Task: estimate the HSE06 result for the (001) surface of Eu2PdH4 (Pnma) (ending in Eu over 2 H, from the bulk band edges).
Answer: ionisation energy 2.57 eV

Q: What does HSE06 give for the (001) surface plane of zinc orthoarsenate (P21/c) (terminated by a half-occupied layer of Zn over O, from the bulk band edges)?
A: The electron affinity (EA) is 3.88 eV.

Task: estimate the r2SCAN+rVV10 result for the (001) surface of C4H16I4N2O2Pb (P21/c) (ending in I (out of HI) over H, H (out of HI) and H, from the bulk band edges).
Answer: electron affinity (EA) 3.49 eV

Task: estimate the r2SCAN with HSE06 band edges result for Sb vacancy in Ba2ScSbO6 (Fm-3m) (remark: further charges may be stable).
Answer: ZPL (e⁻ capture at q = -1) 3.11 eV, E_rel (e⁻ capture at q = -1) 3.01 eV, average vibrational quantum for electron capture by a centre of charge -1 44 meV, HR factor S, lower limit (e⁻ capture, charge state -1) 69.1 and classical NMP barrier (e⁻ capture, initial charge state -1) 0.00 eV

Task: estimate the r2SCAN+rVV10 result for the (001) surface plane of C9H4MnN2O4 (P21/c) (terminated by H (out of CH2) over N (out of NH), C, H (out of NH), C, N, CH (out of CH2) and C, from the bulk band edges).
Answer: ionisation energy 5.95 eV

Task: estimate the r2SCAN+rVV10 with HSE06 band edges result for Ti replacing In (Ti_In) in zinc-blende indium(III) phosphide (in the growth that favours it most).
Answer: defect formation energy of the +1 charge state for EF at the valence band edge 1.01 eV, defect formation energy of the 0 charge state for EF at the valence band edge 1.89 eV and defect formation energy of the -1 charge state for EF at the valence band edge 3.38 eV

Task: estimate the HSE06 result for N replacing O next to Nb replacing Hf (N_O–Nb_Hf) in m-hafnia (remark: N_O–Nb_Hf(+6) may not be converged; shallow levels aren't counted).
Answer: highest charge state in which the defect is stable 6 e

Task: estimate the r2SCAN result for the (20-1) surface plane of Cu2ZrTe2Se (C2/m) (terminated by Se over Te).
Answer: computed electronic band gap of the surface 0.31 eV